optB88-vdW//rev-vdW-DF2 gives N2 on the (0001) surface of ruthenium precovered with 5.9 CH3 species per nm² (cell cross-section 1.02 nm^2) (remark: the same calculation in rev-vdW-DF2 missed its lab check on clean surfaces) an adsorption energy (negative values indicate binding) of -0.98 eV and an adsorption energy difference from the bare surface (positive if weaker) of -0.25 eV.
rev-vdW-DF2 predicts that the band of the symmetric N-C stretch of CH3 bonded to N (one mode per cell) at the reacting site after the step N-Hf(NH2)(NMe2)2* + NH3 → N-Hf(NH2)2(NMe2)* + HNMe2 (earlier: Hf(NMe2)4 binds at N-H and loses NMe2 as HNMe2, then NH3 replaces the grafted group's NMe2 with NH2, releasing HNMe2) on β-Si3N4(0001) with 6.0 NH2 and 6.0 NH per nm² (1.5 nm² cell) (remark: the product may have lower forms) has an avg. bond length (stretching bonds) of 1.452 Å.
r2SCAN molecular dynamics gives the recoil ejection of HfBr from the surface of hydroxylated monoclinic HfO2(001), with 7.6 bridging OH per nm², then modified (OH replaced by Br: 3.8 per nm²) (whole HfBr group kicked away from the surface along its normal, ligands shared with neighbours included, 5 Hf-O and 1 Br-Hf surface bonds, Hf 2.60 Å below the topmost atom, 1.06 nm² slab cell at 0 K) (remark: not checked against measurements; may be off, as the trajectory didn't conserve energy well) an outward E_kin of HfBrO(OH) after escape (estimate for 11.91 eV recoil) of 0.03 eV.
rev-vdW-DF2//r2SCAN+rVV10 predicts that the etch step (*Si)2(*SiH)Si(NH2) + HF(g) + HF(g) → (*Si)2(*SiH)SiF + HF(g) + NH3(g) (HF replacing NH2, with a second HF as the proton's relay) on (100)-oriented silicon (2×1 surface, 1 NH2 + 1 H on each dimer, all NH2 on one side of the dimer row) (supercell cross-section 1.18 nm²) (remark: r2SCAN+rVV10 missed its lab check on barriers; a higher saddle may lie on the way; the saddle covers only a later part of the step) has an E_a (from the adsorbed state) of 0.48 eV, a barrier height relative to the separated reactants of -1.16 eV and an effective activation energy E_a,eff (largest rise from any state to any subsequent state, desorption included) of 0.85 eV.
RPBE gives a single Hf adatom at an A step (with a square microfacet) of Au(111) (remark: the same calculation in r2SCAN+rVV10 missed its lab check on barriers; the adatom is metastable, as it's lower once it enters or rearranges the surface; it may sink or react before it hops) an upper-terrace surface diffusion activation energy, hop mechanism of 0.000 eV.
PBEsol (partly with r2SCAN force constants) + T-matrix and Boltzmann transport gives the point defect Mn(Zn) in zincite (zinc oxide) (charge q = 0, 2S = 5, n_def = 1×10²⁰ cm⁻³, direction-averaged) (remark: the same calculation in r2SCAN missed its lab check; leaves out scattering by the defect's spin or reorientation) a κ_lat at 300 K with boundary scattering (L = 20 nm) of 9.81 W m⁻¹ K⁻¹, a κ_lat at 300 K with boundary scattering (L = 100 nm) of 19.0 W m⁻¹ K⁻¹ and a κ_lat at 300 K with boundary scattering (L = 1000 nm) of 31.2 W m⁻¹ K⁻¹.
r2SCAN ΔSCF predicts that an O atom (of a hydroxyl; neighbours Ga at 1.86 Å (which has 4 O), Ga at 1.88 Å (5 O); H at 0.994 Å; 0.99 Å from the defect) at interstitial H (charge +1; as a hydroxyl; nearest metals Ga at 2.5 Å, Ga at 2.6 Å, Ga at 2.8 Å, Ga at 2.9 Å and In at 3.1 Å) in non-crystalline In-Ga oxide of metal composition In:Ga = 1:2 (remark: a learned potential made the glass; includes a lasting rearrangement of the glass; without the cell's charged background, about 0.2 eV higher per unit of positive charge) has an O 1s chemical shift in binding energy, referenced to the average of all O sites in the defect-free film of 1.60 eV.
DD-RSH-CAM predicts that interstitial Mn in MgZn7Se8 [F-43m] (an ordered alloy) has a Mn–Se nearest-neighbour bond length for charge +2 of 2.51 Å and a Mn–Se nearest-neighbour bond length for charge +1 of 2.49 Å.
r2SCAN+rVV10 gives a surface F atom (bonded to Al; accepting an H bond from S; level with the adsorbate-free surface's top heavy atom; one of 5 alike) beside intact adsorbed EtSH on AlN(0001) with 3/4 ML of F (1 ML = one per top-layer Al atom) (at a coverage of 1.00/nm²) (remark: the slab has an unscreened polarization field; a bond of the surface opens) a bond distance R(F–Al) of 1.67 Å and a H-to-acceptor distance in the hydrogen bond received from sulfur of 1.86 Å.
r2SCAN+rVV10//rev-vdW-DF2 predicts that the surface reaction CH3NCH(ads) + O(ads) → CH3NC(ads) + OH(ads) on Ni(111) (remark: not checked against measurements) has an energy of reaction with all species adsorbed separately of -0.03 eV.
PBEsol on HSE06 geometries gives the (Zr(Si)–Ga(Si)) defect complex in α-quartz silica [P3221] (charge state 0, total spin 1/2, approximate point group C1) (remark: HSE06, which gave the structure, may spread the hole too far) a summed spin population Σρ(Ga) of -0.01 electrons, a summed spin population Σρ(O) of 1.01 electrons, a summed spin population Σρ(Si) of 0.00 electrons and a summed spin population Σρ(Zr) of -0.01 electrons.
HISS gives the point defect As(Al) in alpha-alumina [R-3c] (total magnetic moment 0 μB for q = -2 and 1 μB for q = -3) (remark: one charge is never the lowest (negative U); this method missed its lab check) a triple acceptor level (2-/3-) above E_v of 8.34 eV and a triple acceptor level (2-/3-) below E_c of 1.11 eV.
DFT-r2SCAN gives an O atom (bonded to 4 In; 3.67 Å from the defect) at interstitial H (charge -1; as H on metal; nearest metals In at 1.9 Å, In at 2.0 Å, In at 2.8 Å, In at 3.3 Å and In at 3.6 Å) in amorphous In2O3 (a-In2O3) (remark: such values missed their lab check; a learned potential made the glass; usually not the lowest form at this charge; the sign means little, as η is near 1) a ¹⁷O quadrupolar coupling constant C_Q of -1.21 MHz and an asymmetry parameter of the nuclear quadrupole interaction of 0.91.
a mean-field microkinetic model on optB88-vdW//rev-vdW-DF2 (worse than guessing on published processes) gives the thermal ALD cycle HfF4 → purge → N2H4 → purge for HfN on the Hf/N-terminated (100) surface of HfN (doses: 10 Pa for 2 s then 100 Pa for 10 s, with 5 s purges) (remark: this model missed its lab check; the model lacks some of a nitride's states, so a lack of growth may be false; saturation is unsure, as dense layers rebuild the surface; no growth of HfN; that may be false, as this functional puts deposition too far uphill) a net Hf deposition per ALD cycle at 400 °C of 0.00 atoms/nm² and a net N deposition per ALD cycle at 400 °C of 0.00 atoms/nm².
RPBE at r2SCAN's lattice predicts that the (N(C)–Ge(C)) defect complex in C (carbon) [Fd-3m] (charge 0, Cs symmetry, atom: the defect's N, with 2 C and 1 Ge as neighbours) has a highest local vibrational mode (LVM) frequency with only this atom allowed to move of 1035 1/cm.
DFT-r2SCAN predicts that an O atom (bonded to 3 In and 1 Ga; 3.78 Å from the defect) at interstitial H (charge -1; as a hydroxyl; nearest metals Zn at 2.5 Å, In at 2.6 Å, In at 2.8 Å, In at 2.9 Å and In at 3.3 Å) in In-Ga-Zn oxide (amorphous, 10:1:1 metal atomic ratio) (remark: such values missed their lab check; a learned potential made the glass; it may ionize in a larger cell; metals trap two of the electrons, and in HSE06 such forms are almost never as stable as charge +1) has a ¹⁷O quadrupolar coupling constant C_Q of -3.43 MHz and an asymmetry parameter of the nuclear quadrupole interaction of 0.64.
r2SCAN+rVV10 predicts that an isolated Pd adatom at the A-type step (square microfacet) of Pt(111) (remark: the slab's magnetism may be an artefact) has an E_step − E_terrace (adatom at the lower step edge) of -0.836 eV.
ωB97M-V/SMD//B3LYP-D4 gives B-O bond cleavage in the borosilicate glass cluster model B(OH)F-OSi(OH)3 by HF together with HCl in aqueous solution (3 additional explicit water molecules, 1 M preassociated etchant, associative pathway) (remark: this method missed its lab check; rough, as its top isn't a saddle) an electronic part (gas phase) of the Gibbs activation barrier at 25 °C of 2.7 kJ mol⁻¹, a continuum solvation contribution to the Gibbs energy of activation at 25 °C of 43.0 kJ mol⁻¹, a zero-point component ΔE_ZPE of the Gibbs activation energy at 25 °C of -8.3 kJ mol⁻¹, a ΔH_therm contribution to ΔG‡(25 °C) of 1.1 kJ mol⁻¹ and a -TΔS term in the Gibbs free energy barrier at 25 °C of -3.1 kJ mol⁻¹.
r2SCAN+rVV10 on rev-vdW-DF2 geometries gives an ordered monolayer of the carboxylic acid C5H10O2 (R-COOH → RCOO* + ½ H2, R = butyl) on bare Pd(111) (3.81 molecules per nm², 1 per cell) (remark: not checked against measurements; r2SCAN+rVV10's magnetism here may be an artefact) an energy change per molecule on reaction of the gas with the uncoated surface (negative if energy is released) of -0.80 eV and a Φ_bare of 5.34 eV.
ωB97M-V/SMD//B3LYP-D4 with 12 explicit outer waters and a learned potential's vibrations predicts that the aqueous conversion of [WO2(C2HO4)(C2O4)(OH)]²⁻ (octahedral, singlet, ligand bound by 3 carboxyl O, protonated at carboxyl O) to [WO2(C2O4)2]²⁻ (octahedral, singlet, ligand bound by 4 carboxyl O) (balanced by liquid water; ligand, in any protonation state: oxalate) (remark: not checked against measurements; unsure by about 10 kJ/mol) has a standard Gibbs energy change (ΔG°, 25 °C) of 11.0 kJ mol⁻¹.
RPBE on r2SCAN+rVV10 geometries predicts that a parallel-plate capacitor of wurtzite-type Al0.67Sc0.33N(0001) with both Mo(110) plates grounded (8 cation planes thick, ordered alloy with zigzag chains of the rarer cation, at +2% biaxial strain, bcc Mo strained to fit the film, abrupt single-domain model) (remark: the same calculation in r2SCAN+rVV10 missed its lab check; the electrode is strained by up to 5.7%; includes any change in the interface's bonding) has an n-type SBH difference between polarization states (away from minus toward the electrode) of -0.23 eV.
PBEsol on r2SCAN+rVV10 geometries gives a ferroelectric o-phase (Pca21) ZrO2 (111) layer between two grounded Ru (0001) contacts (6 cation planes thick, hcp Ru strained to fit the film, abrupt single-domain model, polarization counted from cubic fluorite, with 1/2 O removed for each outermost cation at its top interface, polarized toward the top interface) (remark: not checked against measurements; includes any change in the interface's reconstruction) a relative formation energy ΔE_f (stoichiometric interface as zero, O2 reservoir at 0 K, uncorrected) of 3.47 eV per O removed.
PBEsol ΔSCF on r2SCAN+rVV10 geometries gives an O atom (in C8H20N2OTa; bonded to H and Ta; accepting an H bond from O) of the adsorbed product of the step O-Ta(NtBu)(NEt2)2* + H2O → O-Ta(NtBu)(NEt2)(OH)* + HNEt2 (earlier: Ta(NtBu)(NEt2)3 binds at O-H and loses NEt2 as HNEt2) on hydroxylated hexagonal La2O3(0001) surface at a coverage of 10.0 OH nm⁻² (at a coverage of 0.83/nm²) (remark: its lab check passed, but had no case like this; one of several forms of this termination; the surface is metastable, as it has a lower form; the substrate's O line converged slowly; the product may have lower forms; a little less sure, as it converged slowly) an O 1s BE shift from the substrate signal of 3.01 eV.
r2SCAN ΔSCF on HSE06 geometries gives an O atom (bonded to 1 H at 1.00 Å, 1 C at 1.52 Å and 1 Si at 1.84 Å; bonded to the added H; 1.1 Å into the amorphous SiO2 from the interface) at interstitial H (charge +1; 1.3 Å into the amorphous SiO2 from the interface) in a stack of 4H-SiC(1-100) with an overlayer of SiO2 (remark: atoms' shifts narrowly missed their lab check; one small model of the interface) an O 1s CLS vs. the same atom with the defect absent of 3.26 eV.
transition-state theory with Eckart tunneling on r2SCAN-D4//ωB97X-D3(BJ) predicts that the homogeneous gas reaction BBr3 + SiF2 → BBr2SiBrF2 (bond insertion) (remark: the same calculation in ωB97M-V missed its lab check on rates; may be far slower at low pressure) has a decadic logarithm of the reaction rate constant in cm³ per molecule per second at 100 °C in the high-pressure limit of -13.8, a decadic logarithm of the reaction rate constant in cm³ per molecule per second at 200 °C in the high-pressure limit of -13.9, a decadic logarithm of the reaction rate constant in cm³ per molecule per second at 300 °C in the high-pressure limit of -13.9 and a decadic logarithm of the reaction rate constant in cm³ per molecule per second at 400 °C in the high-pressure limit of -13.9.
RPBE//r2SCAN+rVV10 predicts that the ligand transfer F* + TiCl4 → Cl* + TiFCl3, which hands Cl to the added Al atom (originally bonded to 5 F; already with 2 Cl in place of as many F) on α-AlF3 (01-12) surface with one additional AlF3 unit on it (1.92 nm^2 surface supercell) (remark: not checked against measurements; other bonds change too) has an energy of the adsorbed products relative to the separated reactants, before desorption of 0.15 eV.
r2SCAN+rVV10 predicts that a substrate-free Hf0.5Zr0.5O2 film with a thickness of 8 cation layers, cut parallel to the (101) plane of the polar Pca21 crystal (spontaneous polarization along c, Hf and Zr on alternating atomic planes, 2:1 F-for-O exchange, 1 O replaced per 37 Å² of each surface) (remark: not checked against measurements; includes the effect of the field from its faces' net charge; the bare film is only metastable; it may have no barrier to the lower form; only metastable) has a ΔE_rxn per O exchanged for 2 F (clean-slab reference, HF consumed, H2O formed, negative if favored) of -3.333 eV.
DFT-r2SCAN gives an ordered alloy with Si on 1 of 16 Ge sites in Ge [Fd-3m] (neutral Ge15Si cell of symmetry R3m, in tension along [111], other stresses relaxed) a d_min(Ge–Ge) at peak stress (neighbor pairs of the unstrained lattice) of 2.49 Å, a length of the longest original Ge–Ge bond at the stress maximum of 2.88 Å, a shortest interatomic distance d(Ge–Si) at the highest stress for pairs that were neighbours before straining of 2.45 Å and a length of the longest original Ge–Si bond at the stress maximum of 2.81 Å.
DFT-r2SCAN predicts that a Ga atom (bonded to 4 O at 1.85 to 1.94 Å) in non-crystalline In-Ga oxide of metal composition In:Ga = 1:5 (quenched structure 7, no defects) (remark: such values missed their lab check; a learned potential made the glass) has a ⁷¹Ga QCC (C_Q) of -16.5 MHz and an asymmetry parameter of the nuclear quadrupole interaction of 0.85.
DFT-r2SCAN predicts that an O atom (bonded to 1 Ga and 3 Zn; 3.24 Å from the defect) at an O vacancy holding one H (charge -1; as H on metal; the missing O was bonded to 1 In, 1 Ga and 1 Zn; nearest metals Ga at 1.5 Å, Zn at 1.9 Å, In at 2.0 Å, Zn at 3.4 Å and Zn at 3.7 Å) in In-Ga-Zn oxide (amorphous, 2:1:2 metal atomic ratio) (remark: not checked against measurements; a learned potential made the glass; it may ionize in a larger cell; metals trap two of the electrons, and in HSE06 such forms are almost never as stable as charge +1; without the cell's charged background, about 0.2 eV higher per unit of positive charge; with the core hole its sign may differ) has an initial-state chemical shift of the O 1s binding energy from its mean in the defect-free film of 0.45 eV and an initial-state O 1s core-level binding energy shift relative to the same atom in the defect-free structure of 0.10 eV.
RPBE//rev-vdW-DF2 predicts that N2H4* → NH2NH* + H* on Cp-precovered Ir(211) (1.6 Cp/nm²) (cell cross-section 1.82 nm^2) (remark: any barrier to entering the layer is left out) has an apparent activation energy relative to the gas-phase reactant of -0.04 eV.
rev-vdW-DF2 predicts that the ligand dissociation step Rh(acac)(CO)2(ad) → acac(ad) + Rh(CO)2(ad) on the (100) facet of Rh (acac: acetylacetonate) (remark: this method puts whole depositions too far uphill) has an energy of reaction with all species adsorbed separately of 0.15 eV.